- Y5GaS9 (space group P-1), (010) surface, ending in half a plane of S over S: r2SCAN+rVV10 outward displacement of the outermost S atoms relative to the slab centre -0.06 Å
- triclinic LaNiO$_4$ (110) surface (space group P$\bar{1}$), O termination above O and LaNi: r2SCAN+U outward displacement of the outermost O atoms relative to the slab centre -0.20 Å
- C2H10CdCl4N2 (space group P21/c), (100) surface, ending in half a plane of Cd over Cl: r2SCAN+rVV10 outward displacement of the outermost Cd atoms relative to the slab centre -0.24 Å
- laihunite (Fe$_3$Si$_2$O$_8$), (101) surface plane, O termination above O and SiO$_2$: r2SCAN+U outward displacement of the outermost O atoms relative to the slab centre 0.11 Å
- cubic AuSrBaAs (110) surface (space group F$\bar{4}$3m), AuSrBaAs termination above AuSrBaAs: r2SCAN+rVV10 outward displacement of the outermost Ba atoms relative to the slab centre 0.13 Å, outward displacement of the outermost Sr atoms relative to the slab centre -0.15 Å, outward displacement of the outermost Au atoms relative to the slab centre -0.08 Å, outward displacement of the outermost As atoms relative to the slab centre -0.10 Å
- hexagonal AlZrPt$_2$ (10$\bar{1}$1) surface (space group P6$_3$/mmc), a half-occupied layer of Al termination above Zr: DFT (r2SCAN) outward displacement of the outermost Al atoms relative to the slab centre -0.17 Å
- hexagonal Ti$_2$P (10$\bar{1}$0) surface (space group P$\bar{6}$2m), Ti termination above P, Ti and Ti$_2$P: DFT (r2SCAN) outward displacement of the outermost Ti atoms relative to the slab centre -0.22 Å
- rhombohedral Al$_3$Dy (0001) surface (space group R$\bar{3}$m), Dy termination above 3 Al: DFT (r2SCAN) outward displacement of the outermost Dy atoms relative to the slab centre 0.01 Å